compound & space group & theory & remark & ratio of bulk to shear moduli (K/G) & speed of sound (longitudinal) [km s⁻¹] & S-wave velocity V_S [km s⁻¹] & v_m [km s⁻¹] & characteristic Debye temperature Θ [K] & minimum lattice thermal conductivity κ_min [W/mK] & lab value \\
\hline
TiTaPdPt & P4mm & DFT-r2SCAN & metallic, and in good metals electrons carry most of the heat & 2.72 & 4.69 & 2.33 & 2.62 & 309 & 0.82 & - \\
Cs2EuNb6Br18 & R-3 & r2SCAN+rVV10 & - & 1.74 & 2.91 & 1.66 & 1.85 & 180 & 0.37 & - \\
NaSbP2S6 & P2_1/c & DFT-r2SCAN & - & 1.74 & 3.50 & 2.00 & 2.22 & 232 & 0.51 & - \\
Y2MgCo2 & C2/c & DFT-r2SCAN & metallic, and in good metals electrons carry most of the heat & 1.93 & 4.34 & 2.40 & 2.68 & 291 & 0.68 & - \\
Pd2Tl & Pnma & DFT-r2SCAN & metallic, and in good metals electrons carry most of the heat & 4.42 & 3.56 & 1.48 & 1.68 & 193 & 0.54 & - \\
MnPdCu2 & P4/mmm & DFT-r2SCAN & metallic, and in good metals electrons carry most of the heat & 2.30 & 5.12 & 2.69 & 3.01 & 378 & 1.0 & - \\
MoGa & P4/nmm & DFT-r2SCAN & metallic, and in good metals electrons carry most of the heat & 1.88 & 5.88 & 3.28 & 3.65 & 438 & 1.1 & - \\
Ti4PdIn & P4/mmm & DFT-r2SCAN & metallic, and in good metals electrons carry most of the heat & 2.30 & 5.52 & 2.90 & 3.24 & 374 & 0.94 & - \\
MgHg4Se5 & I-4m2 & r2SCAN+rVV10 & - & 3.83 & 3.08 & 1.36 & 1.53 & 149 & 0.35 & - \\
ErPt2Sn & P6_3/mmc & DFT-r2SCAN & metallic, and in good metals electrons carry most of the heat & 2.67 & 3.94 & 1.97 & 2.21 & 243 & 0.60 & - \\
AgScCr2O7 & C2 & r2SCAN+U & - & 2.96 & 5.83 & 2.81 & 3.16 & 396 & 1.1 & - \\
SrZnF4 & P2_1/c & DFT-r2SCAN & - & 2.66 & 5.13 & 2.57 & 2.88 & 358 & 1.0 & - \\
Cu2ScTe3 & C2/m & r2SCAN+rVV10 & metallic, and in good metals electrons carry most of the heat & 2.14 & 3.39 & 1.82 & 2.03 & 208 & 0.46 & - \\
Mg3MnTe4 & Pmn2_1 & r2SCAN+rVV10 & - & 3.21 & 3.73 & 1.75 & 1.97 & 183 & 0.39 & - \\
Ag4TeSe2 & P1 & DFT-r2SCAN & - & 3.99 & 2.70 & 1.17 & 1.32 & 137 & 0.34 & - \\
Nb3Si & I-4 & DFT-r2SCAN & metallic, and in good metals electrons carry most of the heat & 2.75 & 6.07 & 3.01 & 3.37 & 390 & 1.0 & Nb3Si (A15, Pm-3n): Debye temperature 310 K \\